anatase (titanium dioxide), Y–H defect pair (Y$_{\mathrm{Ti}}$–H$_{\mathrm{i}}$), charge 0, C1 but nearly Cs symmetry
functional: HSE06 at r2SCAN's lattice
bond length r(H–O) in the defect centre: 0.968 Å
H···A distance (A = nearest acceptor faced by the defect H, here O): 2.068 Å

tetragonal SrTiO3 (I4/mcm), vacancy of Ti next to interstitial H, charge -3, C1 but nearly Cs symmetry
functional: HSE06 at r2SCAN's lattice
remark: the perfect host has unstable modes in r2SCAN
bond length r(H–O) in the defect centre: 0.968 Å
H···A distance (A = nearest acceptor faced by the defect H, here O): 2.174 Å

cuprite (copper(I) oxide), H interstitial (H$_{\mathrm{i}}$), charge +1, Cs symmetry
functional: r²SCAN
remark: the structure may be metastable in r2SCAN
bond length r(H–O) in the defect centre: 0.981 Å
H···A distance (A = nearest acceptor faced by the defect H, here O): 2.151 Å
net integrated spin magnetization: 0 μ_B